Calculated properties

r2SCAN on r2SCAN+rVV10 geometries gives an N atom (bonded to 2 C and Ti; one of 2 alike) of intact adsorbed Ti(NMe2)4 on clean Ge(100)-p(2×2) with buckled dimers (adsorption density 0.78 nm⁻²) a Bader charge of N (ground state) of -1.20 e and a range of the initial-state N 1s shifts over the like atoms (highest less lowest) of 0.11 eV.
r2SCAN on r2SCAN+rVV10 geometries predicts that an N atom (in C6H18HfN3; bonded to 2 C and Hf) of reacted Hf(NMe2)4 (split into C6H18HfN3 (on O and Ti) and C2H6N (on Ti)) on pristine (110) facet of rutile-type TiO2 (adsorption density 0.87 nm⁻²) (remark: other products may be lower) has a Bader charge of N (ground state) of -1.30 e, a Bader charge of N (with the core hole, counting its charge) of -1.20 e and an adsorbate's gain of Bader electrons with the core hole (which overstates the charge transfer) of 0.28.
DFT-r2SCAN predicts that cadmium substituting for gallium in wurtzite GaN (P6_3mc, no. 186) (defect charge of -1) has a Bader charge of N (mean over 4 atoms 2.2 Å from the defect's centre) of -1.59 e and a Bader charge of Ga (mean over 11 atoms 3.2 Å from the defect's centre) of 1.61 e.
DFT-r2SCAN predicts that a defect pair of beryllium substituting for aluminum and sulfur substituting for nitrogen in wurtzite AlN (P6_3mc, no. 186) (defect charge of 0) has a Bader charge of N (mean over 3 atoms 2.2 Å from the defect's centre) of -2.39 e, a Bader charge of Al (mean over 3 atoms 2.8 Å from the defect's centre) of 2.37 e, a Bader charge of Al (one atom 2.9 Å from the defect's centre) of 2.40 e, a Bader charge of N (one atom 3.0 Å from the defect's centre) of -2.39 e, a Bader charge of Al (mean over 2 atoms 3.1 Å from the defect's centre) of 2.40 e and a Bader charge of Al (mean over 2 atoms 3.5 Å from the defect's centre) of 2.40 e.
r2SCAN on r2SCAN+rVV10 geometries predicts that an N atom (bonded to O and N) of intact adsorbed N2O on adsorbate-free Al (111) facet (adsorption density 0.91 nm⁻²) (remark: at best metastable, as a reacted form is lower) has a Bader charge of N (ground state) of 0.22 e, a Bader charge of N (with the core hole, counting its charge) of -0.24 e and an adsorbate's gain of Bader electrons with the core hole (which overstates the charge transfer) of 1.17.
r2SCAN on r2SCAN+rVV10 geometries predicts that an N atom (bonded to 2 C and Si, and to Zn of the surface) of intact adsorbed SiMe3(NMe2) on (0001)-oriented wurtzite-phase ZnO, surface-hydroxylated to 5.6 bridging OH groups/nm² (adsorption density 0.92 nm⁻²) (remark: the slab has an unscreened polarization field; a bond of the surface opens) has a Bader charge of N (ground state) of -1.46 e, a Bader charge of N (with the core hole, counting its charge) of -1.31 e and an adsorbate's gain of Bader electrons with the core hole (which overstates the charge transfer) of 0.18.
r2SCAN on r2SCAN+rVV10 geometries predicts that an N atom (in C8H24N4Ta; bonded to 2 C and Ta; one of 2 alike) of the adsorbed product of the step Ta(NMe2)5 → Ta(NMe2)4* + NMe2* on adsorbate-free Ir (111) facet (adsorption density 0.98 nm⁻²) (remark: the product may have lower forms) has a Bader charge of N (ground state) of -1.25 e and a range of the initial-state N 1s shifts over the like atoms (highest less lowest) of 0.15 eV.
DFT-r2SCAN gives one nitrogen atom introduced into the amorphous TiSi structure (in one cell, at the most stable site, with nearby atoms Si 1.86, Ti 2.00, Ti 2.09, Ti 2.14, Ti 2.17, Ti 2.45 Å away) (remark: a learned potential made the glass) a Bader charge of N of -1.97 e, a rough partial volume of N of 3.2 Å³ and a largest displacement of a host atom (one of Si) of 0.24 Å.
DFT-r2SCAN gives an N atom (bonded to 6 Ti at 2.09 to 2.17 Å; 2.9 Å from the defect's centre; 2.1 Å into the electrode from the electrode's outer plane against the amorphous HfO2) at O on N's site (in the electrode's outer plane against the amorphous HfO2) in a stack of amorphous layers of HfO2 and SiO2 between TiN(001) contacts with 1.7 × 10¹⁴ cm⁻² of additional oxygen (remark: one small model of the interface; the stack has a lower, rebuilt form) a Bader charge of N (ground state) of -1.83 e.
DFT-r2SCAN gives nitrogen diffusing interstitially in Mo3Si (Pm-3n, no. 223) (rate-limiting transition state for 3D diffusion, N with 1 Si and 3 Mo neighbors) a Bader charge of N of -1.62 e and a Bader volume of N of 9.1 Å³.
DFT-r2SCAN gives N trapped at a vacancy of Mo in Mo2C (Pbcn) (N next to 5 Mo, host C displaced off the lattice sites) a Bader charge of N of -1.44 e and a Bader volume of N of 10.4 Å³.
r2SCAN on r2SCAN+rVV10 geometries gives an N atom (in C4H13N2OTi; bonded to 2 C and Ti; one of 2 alike) of the adsorbed product of the step O-Ti(NMe2)3* + H2O → O-Ti(NMe2)2(OH)* + HNMe2 (earlier: Ti(NMe2)4 binds at O-H and loses NMe2 as HNMe2) on hydroxylated hexagonal La2O3(0001), with 10.0 OH per nm² (coverage 0.83 per nm²) (remark: one of several forms of this termination; the surface is metastable, as it has a lower form; the product may have lower forms; a little less sure, as it converged slowly) a Bader charge of N (with the core hole, counting its charge) of -1.18 e and an adsorbate's gain of Bader electrons with the core hole (which overstates the charge transfer) of 0.21.
r2SCAN on r2SCAN+rVV10 geometries gives an N atom (bonded to 2 C and Zr; N-C 1.44 to 1.45 Å, N-Zr 2.05 Å) of intact adsorbed Zr(NMe2)4 on adsorbate-free Cu (111) facet (adsorption density 0.67 nm⁻²) a Bader charge of N (ground state) of -1.29 e, a Bader charge of N (with the core hole, counting its charge) of -1.21 e and an adsorbate's gain of Bader electrons with the core hole (which overstates the charge transfer) of 0.48.
r2SCAN on r2SCAN+rVV10 geometries predicts that an N atom (in C16H40N4Ta, which has no bond to the surface; bonded to 2 C and Ta; one of 2 alike) of reacted Ta(NtBu)(NEt2)3 (turned into C16H40N4Ta (with H from the slab, with no bond to the surface)) on OH- and NH-covered beta-phase Si3N4(0001) (6.0 and 6.0 per nm², respectively) (adsorption density 0.67 nm⁻²) (remark: the surface is metastable, as it has a lower form; other products may be lower) has a Bader charge of N (ground state) of -1.27 e, a Bader charge of N (with the core hole, counting its charge) of -1.19 e, an adsorbate's gain of Bader electrons with the core hole (which overstates the charge transfer) of 0.06 and a range of the initial-state N 1s shifts over the like atoms (highest less lowest) of 0.11 eV.
r2SCAN on r2SCAN+rVV10 geometries predicts that an N atom (in C6H18N3Sn; bonded to 2 C and Sn, and to Hf of the surface; one of 2 alike) of the adsorbed product of the step Sn(NMe2)4 → Sn(NMe2)3* + NMe2* on bare monoclinic-phase HfO2 (-111) substrate (adsorption density 0.76 nm⁻²) (remark: the product may have lower forms) has a Bader charge of N (ground state) of -1.26 e, a Bader charge of N (with the core hole, counting its charge) of -1.20 e, an adsorbate's gain of Bader electrons with the core hole (which overstates the charge transfer) of 0.22 and a range of the initial-state N 1s shifts over the like atoms (highest less lowest) of 0.26 eV.
r2SCAN on r2SCAN+rVV10 geometries gives a surface N atom (bonded to 3 Ti, and to C of the adsorbate; 0.2 Å above the adsorbate-free surface's top heavy atom) beside intact adsorbed CO on (111)-oriented TiN with one NH on every N site of the next growth layer (adsorption density 1.08 nm⁻²) (remark: an idealized termination; a bond of the surface opens) a Bader charge of N (ground state) of -1.55 e and a Bader charge of N (with the core hole, counting its charge) of -1.31 e.
DFT-r2SCAN gives one nitrogen atom introduced into the amorphous Mo2C structure (in one cell, at the highest saddle of the easiest endless path, with nearby atoms Mo 1.92, Mo 1.99, Mo 2.08, Mo 2.15 Å away) (remark: a learned potential made the glass) a Bader charge of N of -1.32 e, a rough partial volume of N of 8.3 Å³ and a largest displacement of a host atom (one of C) of 1.34 Å.
r2SCAN on r2SCAN+rVV10 geometries predicts that an N atom (bonded to 2 C and Si, and to Ta of the surface; one of 2 alike) of intact adsorbed SiH(NMe2)3 on TaN(100) (cubic, clean, distorted) (adsorption density 0.65 nm⁻²) (remark: the thin slab distorts; the surface is metastable, as it has a lower form) has a Bader charge of N (ground state) of -1.38 e.
r2SCAN on r2SCAN+rVV10 geometries predicts that an N atom (in C9H24N3Zr; bonded to 2 C and Zr; N-C 1.45 Å, N-Zr 2.03 Å; one of 2 alike) of the adsorbed product of the step O-H* + Zr(NEtMe)4 → O-Zr(NEtMe)3* + HNEtMe on amorphous Ta2O5 with 4.7 OH per nm² (coverage 0.79 per nm²) (remark: one small patch, and a learned potential made the glass; the surface is metastable, as it has a lower form; the product may have lower forms) has a Bader charge of N (ground state) of -1.29 e, a Bader charge of N (with the core hole, counting its charge) of -1.20 e and an adsorbate's gain of Bader electrons with the core hole (which overstates the charge transfer) of 0.12.
r2SCAN on r2SCAN+rVV10 geometries predicts that an N atom (in C6H18N3Ti; bonded to 2 C and Ti) of the adsorbed product of the step O-H* + Ti(NMe2)4 → O-Ti(NMe2)3* + HNMe2 on hydroxylated (-111) face of monoclinic-phase ZrO2 bearing 4.5 bridging OH groups per square nanometer (adsorption density 0.75 nm⁻²) (remark: the product may have lower forms) has a Bader charge of N (ground state) of -1.23 e, a Bader charge of N (with the core hole, counting its charge) of -1.19 e and an adsorbate's gain of Bader electrons with the core hole (which overstates the charge transfer) of 0.25.
DFT-r2SCAN predicts that an N atom (bonded to 1 Ta at 1.97 Å and 2 Hf at 2.02 to 2.08 Å; 0.2 Å from the defect's centre; 1.9 Å into the monoclinic HfO2(001) from the electrode's outer plane) at an O vacancy (2.0 Å into the monoclinic HfO2(001) from the electrode's outer plane) in a stack of monoclinic HfO2(001) between TaN(001) electrodes (remark: one small model of the interface; the stack has a lower, rebuilt form; atoms move off their sites) has a Bader charge of N (ground state) of -1.71 e and a gain of electrons on the atom with a core hole (in the bands within about 1 eV of the Fermi level) of -0.01.
DFT-r2SCAN predicts that one nitrogen atom introduced into the amorphous Ta50Si20N30 structure (in one cell, at the highest saddle of the easiest endless path, with nearby atoms Si 1.70, Si 1.78, Ta 2.11, Ta 2.19 Å away) (remark: a learned potential made the glass) has a Bader charge of N of -2.12 e, a rough partial volume of N of 9.9 Å³ and a largest displacement of a host atom (one of Si) of 0.39 Å.
r2SCAN on r2SCAN+rVV10 geometries gives an N atom (in C5H16NSi2; bonded to H and 2 Si, and to Pt of the surface) of reacted SiMe3(NHSiMe3) (split into C5H16NSi2 (on Pt) and CH3 (on Pt)) on adsorbate-free Pt (111) facet (adsorption density 0.94 nm⁻²) (remark: other products may be lower) a Bader charge of N (ground state) of -1.74 e, a Bader charge of N (with the core hole, counting its charge) of -1.52 e and an adsorbate's gain of Bader electrons with the core hole (which overstates the charge transfer) of 0.64.
r2SCAN on r2SCAN+rVV10 geometries predicts that an N atom (in C6H18AlN3; bonded to 2 C and Al, and to Si of the surface) of reacted Al(NMe2)3 (inserted into a surface Ge-Si bond) on H-terminated Si0.5Ge0.5(100)-(2×1) (one H per dimer atom) (adsorption density 0.82 nm⁻²) (remark: one random arrangement of the alloy; other products may be lower) has a Bader charge of N (ground state) of -1.59 e, a Bader charge of N (with the core hole, counting its charge) of -1.38 e and an adsorbate's gain of Bader electrons with the core hole (which overstates the charge transfer) of 0.24.